formula & space group & theory & result & lab value \\
\hline
Fe₉P₈O₃₂ & P1̄ & HSE & maximum magnitude of the atomic-sphere moment μ(Fe) 4.02 μ_B; maximum magnitude of the atomic-sphere moment μ(O) 0.18 μ_B & - \\
orthorhombic ZnSiO₃ pyroxene & - & r²SCAN & G-modulus 51.7 GPa; elastic modulus (E) 123 GPa; lateral contraction ratio ν 0.19; crystal density 4.24 g cm⁻³; incompressibility K 63.9 GPa; universal anisotropic index 0.37 & ZnSiO3 (high-pressure P21/c clinopyroxene): bulk modulus 68 GPa (high-pressure phase, K0 referred to zero pressure); ZnSiO3 (amorphous): density 3.86 g/cm³ (glass) \\